Computed values

[r²SCAN] TaCo2Al in P4/mmm, no. 123: Debye temperature from elastic constants = 447.8 K
[GGA-PBEsol] caesium auride in Pm-3m, no. 221, at 4.5 GPa: G_Hill = 11.24 GPa, Young's modulus (Voigt–Reuss–Hill average) = 30.62 GPa, elastic constant C11 = 41.07 GPa, elastic constant C12 = 34.89 GPa, elastic constant C44 = 24.56 GPa
[r²SCAN] CsCl-type TiRu, at 6 GPa: near-Fermi-level density of states (DOS, window half-width ≈ 0.2 eV) = 0.239 states/eV per atom, average Fermi velocity = 6.902 10⁵ m/s
[PW91] Y2B in R-3m, on the lattice of Y2C: near-Fermi-level density of states (DOS, window half-width ≈ 0.2 eV) = 1.758 states/eV per atom, average Fermi velocity = 1.893 10⁵ m/s